First-principles data

HfZrCN in P4/mmm, (110) surface, 6.9 Å film by DFT (PBE) => surface formation energy 1.50 J m⁻²
Ga2NAs in #156 by RPBE => electronic DOS in a window of about ±0.2 eV centered on the Fermi energy 0.134 states/eV per atom
ordered Sn0.5Ge0.5 in #194, (10-10) face, d_slab = 10.1 Å by DFT-LDA => electronic DOS in a window of about ±0.2 eV centered on the Fermi energy 0.433 states/eV per atom
AgCuIn6 intermetallic in #12 by SevenNet-l3i5 (machine-learned potential) => lowest zone-center optical phonon frequency (negative if imaginary) 18.90 cm^-1
indium sulfide (InS) in #12, nanosheet, N = 2 layers by r2SCAN+D4 => hole effective mass (harmonic mean over directions) 1.249 m₀
Tl3Cl2I in #187, (11-20) face, d_slab = 6.9 Å by DFT-LDA => ionization potential (IP) 5.66 eV
titanium iridium silicide (TiIrSi2) in #26 by r2SCAN meta-GGA => electronic DOS in a window of about ±0.2 eV centered on the Fermi energy 0.558 states/eV per atom
yttrium titanium nitride (Y7TiN8) in #8, distant dopant pair by optB88-vdW (remark: doubtful: it includes the strain energy of another functional's geometry) => defect–defect interaction energy (negative if attractive) -0.005 eV
ordered Sb2Se1.5Te1.5 in #12, (010) face, d_slab = 4.1 Å by MACE-MPA-0 (machine-learned potential) => surface formation energy 0.13 J m⁻²
ordered Ge0.5Si0.5O2 in #20 by r2SCAN meta-GGA => mean clamped-ion dielectric constant 2.469, long-wavelength refractive index n_∞ averaged over polarisation directions 1.571
ordered Hf0.5Zr0.5O2 in #11 by RPBE (remark: doubtful: it includes the strain energy of another functional's geometry) => E_f -3.24 eV atom⁻¹
Bi2Sb2S3Te3, nanosheet by DFT (PBEsol) => unit-cell parameter a 4.107 Å, cell parameter along the b axis 7.107 Å, height difference Δz between the highest and lowest atoms 7.208 Å
HfSSe, nanosheet by PW91 => ionization potential (IP) 5.88 eV
ZrHfGe2O8 in #82 by MACE-MPA-0+D3(BJ) (machine-learned potential) => v_t (polycrystal) 3.642 km s⁻¹, elastic-constant Debye temperature T_D 553.0 K
cobalt germanide (Co3Ge2) in #187 by DFT (PBEsol) => unit-cell parameter a 3.883 Å, unit-cell parameter c 4.803 Å, D_calc 8.527 g/cc, ⟨d_NN⟩ 2.308 Å, minimum distance between any two atoms 2.242 Å
ordered InTe0.5S0.5 in #31, (100) face, d_slab = 4.3 Å by DFT (PBE) => ⟨d_NN⟩ 2.592 Å, film thickness t from the outermost nuclear positions 3.717 Å, minimum distance between any two atoms 2.474 Å
Pt2Al3 intermetallic in #164, V_Pt^{0}, 45-atom supercell by r2SCAN meta-GGA => average outward displacement of the defect's nearest neighbors -0.013 Å, maximum host-atom displacement Δr_max 0.100 Å
TiNiCuZn intermetallic in #99, (110) face, d_slab = 6.5 Å by r2SCAN+rVV10 => calculated energy band gap 0.00 eV
WSSe in P3m1, sheet, 3 layers by HSE06@PBE (remark: doubtful) => ionization potential (IP) 4.65 eV
cristobalite-type GeO2 in #92, (001) face, d_slab = 5.5 Å by HSE06@PBE => ionization potential (IP) 9.57 eV
orthorhombic CsPbBr3 in Pnma, (010) surface, 9.1 Å film by DFT (PBEsol) => ⟨d_NN⟩ 2.964 Å, film thickness t from the outermost nuclear positions 7.083 Å, minimum distance between any two atoms 2.771 Å
CdZnO2 in R3m, F substituting for O (next to 3 Cd and 1 Zn), 1 in 14 by r2SCAN meta-GGA => unit-cell parameter a 3.373 Å, unit-cell parameter c 17.24 Å, ⟨d_NN⟩ (dopant site, 4-fold coordination) 2.259 Å, ΔV/V (per-atom volumes) 0.856 %
In2AlAs3 in I-4m2, (100) surface, 6.4 Å film by DFT (PBE) => surface formation energy 0.56 J m⁻²
fcc Ir in #225, V_Ir^{0}, supercell size: 27 atoms, reference: pure elements by DFT (PBEsol) (remark: doubtful: it includes the strain energy of another functional's geometry) => energy of formation 2.78 eV [measured: Ir (Fm-3m): vacancy formation energy = 1.97 eV]